Computed values

compound & space group & method & bulk elastic modulus [GPa] \\
\hline
VWRhNi & Pmmm, no. 47 & HSE12 & 284 \\